Simulation summary

## fluorinated (1̄11) face of monoclinic-phase HfO₂ carrying 18.3 fluorine atoms per square nanometer, F atom (bonded to C, and to Hf of the surface) of intact adsorbed CHF3, adsorption density 0.76 nm⁻²
PBEsol ΔSCF on r2SCAN+rVV10 geometries results
remark: not checked against measurements; the surface is metastable, as it has a lower form
F 1s XPS chemical shift referenced to the F atom bonded to C in the free CHF₃ molecule: -0.51 eV